NiTe$_6$O$_{13}$ in R$\bar{3}$ by r2SCAN+U -> largest atomic magnetic moment 1.72 μB, μ$_{0M}$ 0.00 T, lowest energy among non-FM spin configurations, referenced to FM -3 meV per magnetic atom
MnO in P6$_3$/mmc by r2SCAN+U -> largest atomic magnetic moment 4.23 μB, μ$_{0M}$ 0.00 T, lowest energy among non-FM spin configurations, referenced to FM -99 meV per magnetic atom; vs lab value: MnO (Fm-3m): ordered moment 5 μB (for Mn, neutron diffraction)
NiSiN2 in I212121 by r2SCAN -> largest atomic magnetic moment 1.36 μB, μ$_{0M}$ 0.00 T
CuCrTe2 in R3m by r2SCAN (remark: the magnetic order is undecided) -> largest atomic magnetic moment 3.27 μB, μ$_{0M}$ 0.37 T, Fermi-level spin polarization magnitude 68 %, lowest energy among non-FM spin configurations, referenced to FM 3.6 meV per magnetic atom
OsNa$_3$N$_3$ in Cmc2$_1$ by r2SCAN -> largest atomic magnetic moment 0.36 μB, μ$_{0M}$ 0.00 T, Fermi-level spin polarization magnitude 0.0 %, lowest energy among non-FM spin configurations, referenced to FM -8 meV per magnetic atom
VNbLiO$_3$ in P6$_3$mc by r2SCAN -> largest atomic magnetic moment 1.95 μB, μ$_{0M}$ 0.00 T, lowest energy among non-FM spin configurations, referenced to FM -239 meV per magnetic atom
ordered WI$_{1.5}$Cl$_{1.5}$ in P$\bar{6}$2m by r2SCAN+U+rVV10 -> largest atomic magnetic moment 1.99 μB, μ$_{0M}$ 0.25 T
Cr$_3$Fe$_2$CuS$_8$ in R$\bar{3}$m by r2SCAN -> largest atomic magnetic moment 3.42 μB, μ$_{0M}$ 0.00 T, lowest energy among non-FM spin configurations, referenced to FM -107 meV per magnetic atom
Mn$_2$Mg$_2$RbAs$_3$ in P4mm by r2SCAN -> largest atomic magnetic moment 4.07 μB, μ$_{0M}$ 0.00 T, lowest energy among non-FM spin configurations, referenced to FM -341 meV per magnetic atom
Rb3V2Br7 in Cmmm by r2SCAN+U -> largest atomic magnetic moment 2.53 μB, μ$_{0M}$ 0.00 T, lowest energy among non-FM spin configurations, referenced to FM -107 meV per magnetic atom
ReVCl$_6$ in P$\bar{3}$1m by r2SCAN+U -> largest atomic magnetic moment 2.26 μB, μ$_{0M}$ 0.00 T, lowest energy among non-FM spin configurations, referenced to FM -160 meV per magnetic atom
Pd$_2$Mn in Immm by r2SCAN -> largest atomic magnetic moment 4.12 μB, μ$_{0M}$ 0.00 T, Fermi-level spin polarization magnitude 0.0 %, lowest energy among non-FM spin configurations, referenced to FM -121.6 meV per magnetic atom; vs lab value: Pd2Mn (orthorhombic, Pnma): ordered moment 4 μB (powder, for Mn, sample with 32 at% Mn, neutron diffraction)